Computed values

Compound	Space group	System	Method	Remark	Result
rutile TiO2	P42/mnm	Fe on Ti's site, net spin 5 μB at charge -1 and 4 μB at charge -2	DFT-r2SCAN	depends on the cell's size; this method missed its lab check	transition level above valence band (-1/-2) 1.98 eV; transition level below conduction band (-1/-2) 0.24 eV
second transition state in the aqueous cleavage of the Si-O bond of Si(OH)3-OH by water (helped by NH3)	-	3 further explicit waters, etchant at 1 mol/L, associative path; at this point: H transfer	B3LYP-D4/C-PCM	-	Si-O distance (bond to the leaving group) 1.751 Å; magnitude of the imaginary frequency 614 cm-1
bixbyite Y$_2$O$_3$(111) hydroxylated to 3.1 bridging OH groups per nm²	-	band of the bend of OH bonded to three Y (the higher in wavenumber of 2 such; one mode per cell) at the reacting site before the step O-H* + SiMe3(NMe2) → O-SiMe3* + HNMe2, 1.9 nm² cell	r²SCAN+rVV10	such values missed their lab check in r2SCAN+rVV10	harmonic wavenumber 572 cm-1; harmonic wavenumber with D in place of H 423 cm-1
bare β-Si3N4(0001)	-	F atom (in CF2; bonded to C; one of 2 alike) of reacted CF4 (split into CF2 (on N) and 2 × F (on Si)), coverage 0.67 per nm²	PBEsol ΔSCF on r²SCAN+rVV10 geometries	not checked against measurements; the surface is metastable, as it has a lower form; other products may be lower	core-level F 1s binding-energy shift (relative to F bonded to C in gaseous CF4) -1.76 eV
oxygen vacancy near the a-La$_2$O$_3$/a-SiO$_2$ interface	-	6.0 Å into the amorphous SiO2 from interface 1, at a site bonded to 2 Si	DFT-HSE06	one site in one model; a metastable level; this method missed its lab check; includes rebonding	vertical level above valence band of amorphous La2O3 (charge +2 to +1) 3.83 eV; relaxation energy after the vertical transition (charge +2 to +1) 3.16 eV; mass-weighted displacement ΔQ between the charge states (+2/+1) 9.8 amu^½ Å
isolated Au adatom on Ir(111) under 1.5% biaxial tensile strain	-	-	transition-state theory on RPBE with r²SCAN+rVV10's prefactor	not checked against measurements; only a scale, as the barrier is under 3 kT	rate per path of hopping in the easiest direction (400 °C) 1e+11 s⁻¹
2H-aluminum nitride	-	S$_{\mathrm{N}}$-V$_{\mathrm{Al}}$, charge 0, spin 1, about Cs symmetry	PBEsol on HSE06 geometries	-	net spin on all the Al atoms 0.07 electrons; net spin on all the N atoms 1.83 electrons; net spin on all the S atoms 0.10 electrons
amorphous mixed oxide of indium, gallium and zinc in the atomic proportions 3:2:1	-	O atom (bonded to 2 In and 1 Ga; 3.02 Å from the defect) at interstitial H (charge -1; as a hydroxyl; nearest metals Ga at 2.4 Å, In at 2.8 Å, In at 3.0 Å, In at 3.2 Å and Ga at 3.2 Å)	LAK on r²SCAN geometries	such values missed their lab check; a learned potential made the glass; it may ionize in a larger cell; metals trap two of the electrons, and in HSE06 such forms are almost never as stable as charge +1; includes a lasting rearrangement of the glass	quadrupole coupling C_Q of ¹⁷O 5.98 MHz
zinc-blende aluminum arsenide	F$\bar{4}$3m, no. 216	F$_{\mathrm{i}}$, charge -1, no free-carrier scattering, 1e20 defects/cm³	HSE06 (partly with r²SCAN force constants) + T-matrix and Boltzmann transport	the same calculation in r2SCAN missed its lab check on dopants that give free carriers; the defect's scattering is probably a little low	mean phonon-defect scattering rate from the force-constant change alone (0.5 THz) 0.016 ns⁻¹; mean phonon-defect scattering rate from the force-constant change alone (1 THz) 0.29 ns⁻¹; mean phonon-defect scattering rate from the force-constant change alone (1.5 THz) 1.9 ns⁻¹; mean phonon-defect scattering rate from the force-constant change alone (2 THz) 12 ns⁻¹; mean phonon-defect scattering rate from the force-constant change alone (3 THz) 62 ns⁻¹; mean phonon-defect scattering rate from the force-constant change alone (4 THz) 46 ns⁻¹
monoclinic hafnium oxide	-	Mg$_{\mathrm{Hf}}$-W$_{\mathrm{Hf}}$, charge -1, spin 1/2, about C1 symmetry, nucleus: O with 1 W at 1.93 Å and 2 Hf at 2.13 to 2.17 Å, 1.93 Å from the atom with the most spin	r²SCAN on HSE06 geometries	in a test radical the isotropic part was over 25% off the all-electron value	isotropic ¹⁷O hyperfine coupling a -0.79 MHz; axial ¹⁷O hyperfine coupling b (A∥ = a + 2b) -5.29 MHz
Ni3Al	Pm-3m	N trapped at a vacancy of Al, N next to 5 Ni, one Ni atom moved from its own site to a site of Al, including the vacancy's formation, N taken from N2 gas, removed Al referred to the pure element	RPBE on rescaled r²SCAN geometries	not checked against measurements; run without spin, though r2SCAN would give the crystal moments	solution energy (without zero-point energy) 3.27 eV; solution energy (with zero-point energy from r2SCAN) 3.32 eV
migration of the Cl atom deeper into PtSi at its Si-terminated (011) surface	-	axes b < a < c, 1.3 Cl atoms/nm², from its most stable site on the surface to that 2.37 to 4.73 Å deep	RPBE + harmonic transition-state theory on rescaled rev-vdW-DF2 geometries and vibrations	not checked against measurements; rough, as the saddle is mainly a motion of other atoms; the saddle leads to a state with a displaced host atom	log10 of the rate constant in s⁻¹ (200 °C) -60.5; log10 of the rate constant in s⁻¹ (300 °C) -47.8; log10 of the rate constant in s⁻¹ (400 °C) -39.0
cobalt disilicide	Fm$\bar{3}$m, no. 225	migration of the phosphorus interstitial, at rest P takes a site of Co and pushes that atom out	PBEsol + harmonic transition-state theory on rescaled r²SCAN geometries and vibrations	not checked against measurements; most of the impurity would be trapped at vacancies, so a measured diffusivity would be lower; reaching this path from the most stable site may cost more	log10 of the diffusivity in m²/s (100 °C) -42.1; log10 of the diffusivity in m²/s (400 °C) -26.3; log10 of the diffusivity in m²/s (800 °C) -18.9; activation energy of diffusion (Arrhenius slope at 400 °C) 2.64 eV; log10 of the diffusion prefactor D0 in m²/s (400 °C) -6.5
Si–N bond-breaking reaction of Si(NHSiH$_3$)$_2$(OH)-NHSiH$_3$ (a cluster representing silicon nitride) with F⁻ and NH$_4$⁺ in water	-	3 further explicit waters, etchant at 1 mol/L, its parts already together, an alternative to the lowest path found, associative path	LC-ωPBE-D3(BJ)/SMD//B3LYP-D4	this method missed its lab check; ωB97M-V's Si-N barriers are far below those from measured etch rates	Gibbs energy barrier at 25 °C (largest rise from the reactants or any minimum reached first) 52.0 kJ/mol
one Cr atom on free-standing pristine monolayer 1H-WSe2, at 6% biaxial tension	-	where it lands	r²SCAN+rVV10	-	Bader charge of Cr 0.85 e; shortest Cr-Se distance 2.51 Å; shortest Cr-W distance 2.91 Å
bare θ-TaN(0001), ending in Ta	-	surface Ta atom (bonded to 3 N and H, and to C of the adsorbate; level with the adsorbate-free surface's top heavy atom; one of 2 alike) beside reacted SiMe3Cl (split into C2H6Si (on Ta), CH3 (on Ta) and Cl (on Ta)), coverage 1.12 per nm²	RPBE ΔSCF on r²SCAN+rVV10 geometries	its lab check passed, but had no case like this; the surface is metastable, as it has a lower form; other products may be lower	core-level Ta 4f7/2 binding-energy shift (relative to the substrate's own line) -0.72 eV
aqueous Si-N bond scission in Si(NHSiH$_3$)(OH)$_2$-NHSiH$_3$ (a cluster representing silicon nitride) by H$_3$PO$_4$ in the presence of H$_3$O⁺	-	3 further explicit waters, etchant at 1 mol/L, its parts already together, associative path	ωB97M-V/SMD//B3LYP-D4	this method missed its lab check	Gibbs energy of the reactant complex relative to the separated reactants (25 °C) 21.0 kJ/mol; Gibbs energy of the first transition state relative to the separated reactants (Si-O forms, 25 °C) 24.8 kJ/mol; Gibbs energy of the first intermediate relative to the separated reactants (adduct, 25 °C) -2.0 kJ/mol; Gibbs energy of the second intermediate relative to the separated reactants (adduct, 25 °C) 2.1 kJ/mol; Gibbs energy of the second transition state relative to the separated reactants (Si-N breaks, 25 °C) 13.0 kJ/mol; Gibbs energy of the product complex relative to the separated reactants (25 °C) -45.5 kJ/mol
bare GaN(10-10)	-	ordered monolayer of the thiol C11H24OS (R-SH → RS* + H*, R = 11-hydroxyundecyl, H* on a surface anion), 4.06 molecules per nm², 2 per cell	optB88-vdW on rev-vdW-DF2 geometries	this kind of calculation missed its lab check; such changes were mostly too negative	change in work function on coating (the step in the vacuum level, with no band bending) -0.98 eV
cleavage of the Si–Ge bond by HF in water for the Si(GeH$_3$)(OH)$_2$-GeH$_3$ cluster model of SiGe	-	2 further explicit waters, etchant at 1 mol/L, associative path	PBE0-D3(BJ)/SMD//B3LYP-D4	this method missed its lab check	Gibbs energy of the reactant complex relative to the separated reactants (25 °C) 15.3 kJ/mol; Gibbs energy of the first transition state relative to the separated reactants (Si-F forms and 2 H transfers, 25 °C) 60.6 kJ/mol; Gibbs energy of the first intermediate relative to the separated reactants (adduct, 25 °C) 53.6 kJ/mol; Gibbs energy of the second transition state relative to the separated reactants (Si-Ge breaks, 25 °C) 68.0 kJ/mol; Gibbs energy of the second intermediate relative to the separated reactants (with the bond broken and a new group on the center, 25 °C) 57.9 kJ/mol; Gibbs energy of the product complex relative to the separated reactants (25 °C) -79.8 kJ/mol
amorphous SiO$_2$ with a monoclinic HfO$_2$(001) overlayer	-	O atom (bonded to 2 Si at 1.61 to 1.62 Å with an angle of 129°; 4.8 Å from the defect's centre; 6.1 Å into the amorphous SiO2 from the other interface) at interstitial H (charge -1; 5.2 Å into the amorphous SiO2 from the interface) in a stack	HSE06 ΔSCF	atoms' shifts narrowly missed their lab check; one small model of the interface; includes this model's interface dipole	core-level O 1s binding-energy shift (relative to the mean line inside the monoclinic HfO2 without the defect) 1.08 eV
bulk AlSb (F-43m) in which S substitutes for 6.25% of the Sb (N_S = 1.1×10²¹ cm⁻³)	-	periodic array of neutral dopants, at the undoped r2SCAN+rVV10 lattice, no spin-orbit coupling	HSE06 on r²SCAN geometries	not checked against measurements; its carriers are neither clearly free nor bound	energy of the conduction valley at L relative to the band edge (undoped host) 0.191 eV; energy of the conduction valley at Γ relative to the band edge (undoped host) 0.524 eV
β-silicon carbide	-	N$_{\mathrm{i}}$, 3C polytype, charge 0, C2v symmetry	RPBE at r²SCAN's lattice	-	bond length N-C (at the defect) 1.391 Å
amorphous mixed oxide of indium, gallium and zinc in the atomic proportions 2:3:1	-	O atom (neighbours Ga at 1.83 Å (which has 4 O), Zn at 1.92 Å (4 O), In at 2.09 Å (6 O)), defect-free, quenched sample 7	DFT-r2SCAN	not checked against measurements; a learned potential made the glass	initial-state O 1s binding-energy shift (relative to its element's mean in the defect-free film) -0.15 eV
ordered Ga$_{0.875}$Al$_{0.125}$As	F$\bar{4}$3m, no. 216	W$_{\mathrm{Al}}$, an ordered alloy	DD-RSH-CAM	-	distance from the W atom to its nearest neighbour, As (charge 0) 2.48 Å; displacement of the W atom from the lattice site (charge 0) 0.10 Å; distance from the W atom to its nearest neighbour, As (charge -1) 2.42 Å; displacement of the W atom from the lattice site (charge -1) 0.02 Å
hydroxylated monoclinic ZrO2(-111), with 4.5 bridging OH per nm²	-	surface Zr atom (bonded to 6 O, and to F of the adsorbate; 1.6 Å below the adsorbate-free surface's top heavy atom) beside intact adsorbed BF3, coverage 0.75 per nm²	r²SCAN on r²SCAN+rVV10 geometries	a bond of the surface opens	Bader charge of Zr (ground state) 2.65 e; Bader charge of Zr (with the core hole, counting its charge) 2.71 e
CH$_3$CH$_2$I(ads) → CH$_2$CH$_2$I(ads) + H(ads) on Mo(110) at a Cl precoverage of 8.9 nm⁻²	-	1.12 nm² cell	harmonic transition-state theory on RPBE//rev-vdW-DF2	the barrier may be too high, as the path starts above the reactants' lowest state; the layer rearranges into a higher form than its reference, and a lower one may exist	log10 of the reaction probability per collision from the gas (300 °C, if the layer doesn't block it) -27.9
Ni$_2$Al$_3$	P$\bar{3}$m1, no. 164	B$_{\mathrm{i}}$, another low site, B takes a site of Ni and pushes that atom out, B next to 8 Al and 3 Ni, host Ni displaced off the lattice sites, 0.23 Å from the nearest ideal Ni site	r²SCAN+rVV10 on rescaled r²SCAN geometries	not checked against measurements; the lowest interstitial has a host atom off its site, which may take a high barrier to reach	relative energy (above r2SCAN's most stable site, which has B next to 8 Al and 3 Ni, host Ni displaced off the lattice sites; without zero-point energy) 0.07 eV
SiO$_2$ on the polar planes of GaN	-	Ga atom (bonded to 1 F at 1.76 Å and 3 N at 1.91 to 1.94 Å; bonded to the added F; 0.9 Å into the GaN from the interface at the Ga face (0001) of GaN) at a Ga dangling bond (backed by three N) with added F (charge 0; at the interface at the Ga face (0001) of GaN) in a stack	PBEsol ΔSCF on HSE06 geometries	atoms' shifts narrowly missed their lab check; one small model of the interface	core-level Ga 2p binding-energy shift (relative to the mean line inside the GaN without the defect) -0.28 eV; initial-state part of the Ga 2p shift (relative to the mean line inside the GaN without the defect) -0.67 eV; final-state (screening) part of the Ga 2p shift (relative to the mean line inside the GaN without the defect) 0.39 eV
(0001) LaF$_3$	-	ligand transfer F* + SOCl2 → Cl* + SOFCl, which hands Cl to a top La atom (originally bonded to 9 F), 1.33 nm² cell	RPBE//r²SCAN+rVV10	not checked against measurements	adsorption energy before reaction (negative if bound) 0.14 eV; reaction energy (from the separated reactants to the separated products) 0.07 eV; reaction energy (from the separated reactants to the adsorbed products, before desorption) 0.30 eV; desorption energy of the gaseous product -0.23 eV
a shorted capacitor of wurtzite Al0.67Sc0.33N (0001) on Ti-ended TiN(111) and under W(110)	-	8 cation planes thick, ordered alloy with zigzag chains of the rarer cation, rock-salt TiN and bcc W strained to fit the film, abrupt single-domain model, at the top electrode	TASK on r²SCAN+rVV10 geometries	the same calculation in r2SCAN+rVV10 missed its lab check; the bottom electrode is strained by up to 5.6%; includes any change in the interface's bonding	change in the electron barrier on polarization switching (pointing away from the electrode minus toward it) -0.49 eV
the gas-phase protolysis In(CH3O)2F + CH3OH → In(CH3O)3 + HF	-	-	collision-limit rate theory on CCSD(T)//ωB97X-D3(BJ)	the same calculation in ωB97M-V missed its lab check on rates; no saddle was found, and the real rate may be far lower	log10 of an upper bound on the rate constant in cm³ molecule⁻¹ s⁻¹ (100 °C, high-pressure limit) -14.5; log10 of an upper bound on the rate constant in cm³ molecule⁻¹ s⁻¹ (200 °C, high-pressure limit) -13.7; log10 of an upper bound on the rate constant in cm³ molecule⁻¹ s⁻¹ (300 °C, high-pressure limit) -13.1; log10 of an upper bound on the rate constant in cm³ molecule⁻¹ s⁻¹ (400 °C, high-pressure limit) -12.7
Si dangling bond with three Si back-bonds in the presence of added SH, near the HfSiO$_4$/Si(001) interface	-	0.6 Å into the Si from interface 2, the lower (001) face of Si against HfSiO4	DFT-HSE06	one site in one model; shallow levels aren't counted; a lower structure may be missing; its depth differs with its charge	stable charge across the gap of Si 0.00 e